DFT results

When SnO<sub>2</sub> (C2/c, no. 15) is calculated with r2SCAN meta-GGA, the average distance from the Sn site to its 4 nearest neighbors is 1.993 angstrom.